Calculated properties

Crystal, System, Method, Remark, "Al 2p3/2 binding energy (referenced to the vacuum level of the adsorbate-free surface, calibrated to one measured line) [eV]"
amorphous Al2O3 with 7.2 F per nm², "surface Al atom (bonded to 2 F and O, and to F of the adsorbate; 0.2 Å below the adsorbate-free surface's top heavy atom) beside intact adsorbed BF3, coverage 0.90 per nm²", r²SCAN ΔSCF on r²SCAN+rVV10 geometries, "its lab check passed, but had no case like this; one small patch, and a learned potential made the glass; the surface is metastable, as it has a lower form; its calibration, in a metal, may not carry over; a bond of the surface opens", 81.31